DFT results

palladium (111) deposited on copper(II) sulfide (0001)
functional: r2SCAN+rVV10
work of separation: 1.99 J/m2
minimum interfacial distance: 2.48 Å

alumina (01−12) (corundum structure)–gold (111) interface
functional: r2SCAN+rVV10
remark: this method failed a lab check: a work of adhesion's change between two substrates
work of separation: 0.880 J/m2
W_adh (upper limit 2 × metal surface energy): 0.884 J/m2
contact angle: 106 degrees
expt.: Au on Al2O3: work of adhesion 0.53 J/m² (polycrystal, sintered at 1000 C in air)

lanthanum tantalate (001) deposited on lanthanum hafnate (110)
functional: r2SCAN+rVV10
work of separation: 1.39 J/m2
minimum interfacial distance: 1.94 Å
interfacial dipole energy: 0.491 eV

iron diselenide (101) deposited on copper gallium diselenide (101)
functional: r2SCAN+rVV10
work of separation: 0.386 J/m2
minimum interfacial distance: 2.31 Å
interfacial dipole energy: -0.112 eV

Im-3m V(110) on Ia-3 Lu2O3(110)
functional: r2SCAN+rVV10
remark: this method failed a lab check: work of separation
work of separation: 1.89 J/m2

Si-ended titanium silicon carbide (0001) (312 MAX type)–bismuth (0001) interface
functional: r2SCAN+rVV10
work of separation: 0.880 J/m2
W_adh (upper limit 2 × metal surface energy): 0.622 J/m2
contact angle: 0 degrees
interfacial separation: 2.24 Å

platinum (111) deposited on beryllium selenide (110), lattice match 2
functional: r2SCAN+rVV10
remark: this method failed a lab check: work of separation
work of separation: 1.58 J/m2

TmMg (100) deposited on FeAl3Si2 (001)
functional: r2SCAN+rVV10
work of separation: 3.15 J/m2
minimum interfacial distance: 2.65 Å
work function difference (film minus the substrate): -1.18 eV

lanthanum nitride (100) deposited on tetragonal barium titanate (100)
functional: r2SCAN+rVV10
work of separation: 1.82 J/m2
minimum interfacial distance: 1.97 Å

titanium disilicide (021) [Cmcm] deposited on gold (110), lattice match 3
functional: r2SCAN+rVV10
work of separation: 2.66 J/m2
minimum interfacial distance: 2.32 Å
work function difference (film minus the substrate): -0.140 eV

Fm-3m Rh(111) on Fm-3m Rb2TeCl6(111)
functional: r2SCAN+rVV10
remark: this method failed a lab check: work of separation
work of separation: 0.829 J/m2

magnesium ditelluride (110) deposited on copper indium sulfide (110)
functional: r2SCAN+rVV10
work of separation: 0.526 J/m2
minimum interfacial distance: 2.58 Å
interfacial dipole energy: -0.265 eV